DFT results

DFT-LDA gives Li2Ga22Ge3 in P1 (middle pair) (remark: doubtful: it includes the strain energy of another functional's geometry) an energy of the pair relative to the two isolated defects of -0.883 eV.
BEEF-vdW predicts that FeIr3Ag2Rh10 in Pmm2 (close pair) (remark: doubtful: it includes the strain energy of another functional's geometry) has an energy of the pair relative to the two isolated defects of -0.188 eV.
r²SCAN+SOC gives Nb6PtB7 in P1 (close pair) (remark: doubtful: it includes the strain energy of another functional's geometry) an energy of the pair relative to the two isolated defects of -0.319 eV.
HISS gives Cu5SbAs2Se8 in P1 (far pair) (remark: doubtful: it includes the strain energy of another functional's geometry) an energy of the pair relative to the two isolated defects of -1.441 eV.
r²SCAN predicts that Ag4Hg2Ge2PS7 in Imm2 (close pair) has an energy of the pair relative to the two isolated defects of 0.119 eV.
r²SCAN+rVV10 predicts that Sr4Zn3SF13 in P-62m (middle pair) (remark: doubtful: the cell's symmetry or starting geometry may have kept it from a lower structure) has an energy of the pair relative to the two isolated defects of 0.385 eV.
optB88-vdW predicts that Ge7SbSSe6Te in P1 (far pair) (remark: doubtful: it includes the strain energy of another functional's geometry) has an energy of the pair relative to the two isolated defects of -0.033 eV.
SevenNet-0 (machine-learned potential) gives Li5C9PO10 in Cm (far pair) an energy of the pair relative to the two isolated defects of -0.277 eV.
r²SCAN gives Hf10MoGe5 in Pm (middle pair) (remark: doubtful) an energy of the pair relative to the two isolated defects of 0.219 eV.
HSE06+D3(BJ) predicts that Ta4BiS7 in C2/m (close pair) (remark: doubtful: it includes the strain energy of another functional's geometry) has an energy of the pair relative to the two isolated defects of -0.222 eV.
r²SCAN gives Sn5PbSiO8 in P-4m2 (middle pair) (remark: doubtful: the cells may differ in a second way, such as a distortion that only some of them made, so their differences needn't come from the stated change) an energy of the pair relative to the two isolated defects of 0.050 eV.
B3PW91 gives Al5B20C2N23 in P1 (far pair) (remark: doubtful: it includes the strain energy of another functional's geometry) an energy of the pair relative to the two isolated defects of 0.095 eV.
r²SCAN gives In8PCAs6 in Amm2 (middle pair) (remark: doubtful: the reference from which the result counts may be unsound) an energy of the pair relative to the two isolated defects of -0.093 eV.
GGA-PBEsol predicts that RuSi7Ge8 in P-4m2 (far pair) has an energy of the pair relative to the two isolated defects of 0.164 eV.
HISS predicts that HfZr5Al6 in Imm2 (close pair) (remark: doubtful: it includes the strain energy of another functional's geometry) has an energy of the pair relative to the two isolated defects of 0.004 eV.
r²SCAN predicts that NaZn7O8 in Fmm2 (close pair) (remark: doubtful) has an energy of the pair relative to the two isolated defects of 0.210 eV.